We ran harmonic transition-state theory on RPBE//rev-vdW-DF2 on the reaction HCOOH* → HCOO* + H* on Mo(110) precovered with 6.2 O per nm² (1.12 nm² cell) (remark: the layer rearranges into a higher form than its reference, and a lower one may exist; the barrier may be too high, as the path starts above the reactants' lowest state) and found that its log10 k_fwd (s⁻¹) at 200 °C is 13.0, its log10 k_fwd (s⁻¹) at 300 °C is 13.1 and its log10 k_fwd (s⁻¹) at 400 °C is 13.1.

We ran harmonic transition-state theory on rev-vdW-DF2 on the reaction Si(CH3)2(N(C(CH3)(NCH3))(CH3))* → Me-amd* + Si(CH3)2* on Cu(111) (Me-amd: N,N'-dimethylacetamidinate) (remark: this method missed its lab check on barriers) and found that its log10 k_fwd (s⁻¹) at 200 °C is 6.6, its log10 k_fwd (s⁻¹) at 300 °C is 7.7, its log10 k_fwd (s⁻¹) at 400 °C is 8.5 and its log10 of the reverse reaction rate per site in s⁻¹ at unit coverages and 300 °C is 10.5.

When the reaction SiF3N(CH3)2* → N(CH3)2* + SiF3* on Si-terminated IrSi(011) (axes b < a < c) is calculated with harmonic transition-state theory on rev-vdW-DF2 (remark: this method missed its lab check on barriers), the log10 k_fwd (s⁻¹) at 200 °C is 9.8, the log10 k_fwd (s⁻¹) at 300 °C is 10.2, the log10 k_fwd (s⁻¹) at 400 °C is 10.5, the log10 of the reverse reaction rate per site in s⁻¹ at unit coverages and 300 °C is 1.5 and the log10 of the reactive sticking coefficient at 300 °C is -0.3.

We ran harmonic transition-state theory on optB88-vdW//rev-vdW-DF2 on the reaction CCHCHCHC* → CHCHCHC* + C* on Rh(111) precovered with 6.0 O per nm² (1.01 nm² cell) (remark: the same calculation in rev-vdW-DF2 missed its lab check on clean surfaces' barriers) and found that its log10 k_fwd (s⁻¹) at 200 °C is -7.0, its log10 k_fwd (s⁻¹) at 300 °C is -3.6, its log10 k_fwd (s⁻¹) at 400 °C is -1.2 and its log10 of the reverse reaction rate per site in s⁻¹ at unit coverages and 300 °C is 5.2.